First-principles data

Ta3Mo, (100) film, about 9 Å thick ({110} on the underlying cubic axes) / DFT-HSE06 / calculated VBM–CBM gap: 0.00 eV
orthorhombic KNbO3 (potassium niobate) in Amm2, no. 38, neutral O self-interstitial, 30-atom cell / DFT-r2SCAN / largest host-atom relaxation distance: 0.849 angstrom
Au4Ag in C2/m / r2SCAN+SOC (remark: doubtful: it includes the strain energy of another functional's geometry) / E_f: -0.04 eV per atom
tetragonal AgBiCr2O8 in I-4, no. 82, vanadium on the Cr site (site 1 of 2), 1 in 8 / r2SCAN+rVV10 / cell spin magnetic moment: 1 Bohr magnetons / maximum spin magnetic moment on a single atom: 0.195 Bohr magnetons
trigonal InSb5Te9 in P3m1, no. 156, Si on the Sb site (site 4 of 5), 6.67% Si / DFT (LDA) (remark: doubtful: the moment doesn't fit the electron count, so bands are partly filled on this k-mesh) / cell spin magnetic moment: 0.502 Bohr magnetons / maximum spin magnetic moment on a single atom: 0.067 Bohr magnetons
C15 TaV2 in Fd-3m, Co substituting for V, 1 in 16 / DFT-PBEsol / energy of substitution: -1.42 eV
orthorhombic Ca3Nb3Ir6AlZn2 in F222, no. 22 / r2SCAN+SOC / near-Fermi-level density of states (DOS, window half-width ≈ 0.4 eV): 0.559 states/eV per atom / mixing energy relative to CaNbIr2Al and CaNbIr2Zn in the I-4m2 structure: -4.986 meV per atom
monoclinic Cu3GaAl2Se6 in C2, no. 5, P on the Se site (site 4 of 6), 1 in 12 / r2SCAN+D3(BJ)-ATM / energy of substitution: 1.11 eV
Nb4CuGaC2 in P-6m2, (11-20) surface, 7.8 Å film / HSE12s (remark: doubtful: it includes the strain energy of another functional's geometry) / surface energy σ: 2.69 J/m²
tetragonal BaPdSiGe2 in I4mm, no. 107, (100)-oriented surface, 6.8 Å film / DFT (LDA) / calculated VBM–CBM gap: 0.00 eV
orthorhombic Sr2SnO4 (strontium orthostannate) in Cmce, no. 64, Rh on the Sn site, 1 in 4 / PBEsol+SOC (remark: doubtful: the moment doesn't fit the electron count, so bands are partly filled on this k-mesh) / cell spin magnetic moment: 0.653 Bohr magnetons / maximum spin magnetic moment on a single atom: 0.338 Bohr magnetons / largest magnitude of the atomic orbital moment μL: 0.021 Bohr magnetons
trigonal ScNiAl in P31m, no. 157, Ge on the Al site, 1 in 9 / r2SCAN+SOC / near-Fermi-level density of states (DOS, window half-width ≈ 0.4 eV): 0.625 states/eV per atom
hexagonal SrAl2P2 in P63/mmc, no. 194 / DFT-PBEsol / calculated electronic gap between occupied and empty levels: 0.075 eV
rhombohedral PtNiO2 in R-3m, no. 166, (11-20)-oriented surface, 8.5 Å film / DFT-r2SCAN (remark: not the ground state) / work function Φ: 4.88 eV
orthorhombic In5P2AsSb2 in Imm2, no. 44, (100)-oriented surface, 8.7 Å film / DFT-HSE06 / calculated direct gap Eg,dir: 1.567 eV
tetragonal Ca2Zn4Ga3Si in P-4m2, no. 115, Ag on the Zn site (site 3 of 3), 1 in 12 / DFT-HSE06 / energy of substitution: 0.19 eV
ZrTiS4, atomically thin sheet / DFT-HSE06 / ionisation energy: 6.76 eV
tetragonal Ti3Ta2NbRu6 in P4mm, no. 99, neutral Ru antisite on the Ti site (site 3 of 3), 24-atom cell / DFT-r2SCAN / near-Fermi-level density of states (DOS, window half-width ≈ 0.4 eV): 0.810 states/eV per atom
tetragonal TiNi5Cu2 in I4/mmm, no. 139, (100)-oriented surface, 7.2 Å film / DFT-HSE06 / work function Φ: 4.44 eV
monoclinic Ti3Mo5 in C2/m, no. 12, (010)-oriented surface, 9.0 Å film / r2SCAN+D3(BJ)-ATM / surface energy σ: 2.74 J/m²
rhombohedral Sc4Pt2PdAg in R-3m, no. 166, neutral Sc antisite on the Ag site, 32-atom cell / BEEF-vdW / near-Fermi-level density of states (DOS, window half-width ≈ 0.4 eV): 0.914 states/eV per atom
Li8Rh4AlGa3 in P-43m, Hg substituting for Ga, 1 in 6 / MS-PBEl (remark: doubtful: it includes the strain energy of another functional's geometry) / energy of substitution: 0.90 eV
TiNb2Mo3 in P4/mmm, Ta substituting for Nb, 1 in 8 / PET-OMat-S (machine-learned potential) / energy of substitution: -0.17 eV
tetragonal In4GaP5 in I-4m2, no. 119, (100)-oriented surface, 8.2 Å film / DFT-PBEsol / surface energy σ: 0.70 J/m²
Zn2In2O5 in R3m, (11-20) surface, 5.2 Å film / DFT-HSE06 / calculated VBM–CBM gap: 2.26 eV [measured: Zn2In2O5 (phase not stated): band gap = 2.9 eV (3.6e+20 carriers per cm³)]
cubic MgZrRuRh in F-43m, no. 216, Mn on the Rh site, 1 in 8 / PBEsol+DMFT / largest persistent d-electron local moment in the paramagnet: 3.275 Bohr magnetons / maximum short-time (τ = 0) d-shell moment: 3.462 Bohr magnetons
RhCoZnSn in F-43m, Mn substituting for Co, 25% Mn / DFT-r2SCAN / near-Fermi-level density of states (DOS, window half-width ≈ 0.4 eV): 0.413 states/eV per atom / degree of spin polarisation around EF: 2.75 % / maximum spin magnetic moment on a single atom: 3.499 Bohr magnetons
triclinic GaS2 in P-1, no. 2 / PBEsol+D3 / me*: 0.41 m_0
Y2GeAs in Cmcm / DFT-PBEsol / atomic volume: 23.1 Å^3/atom
orthorhombic Y2CuTe in Cmcm, no. 63, (100)-oriented surface, 8.1 Å film / WC / near-Fermi-level density of states (DOS, window half-width ≈ 0.2 eV): 0.949 states/eV per atom
rhombohedral Sc2Hf2Co3 in R-3m, no. 166 / DFT-r2SCAN / atomic volume: 16.8 Å^3/atom
monoclinic In2GaSb3 in Cm, no. 8, neutral vacant Ga site, 30-atom cell / DFT-r2SCAN / mean radial displacement of the defect's first coordination shell (positive outward): -0.279 angstrom / largest host-atom relaxation distance: 0.336 angstrom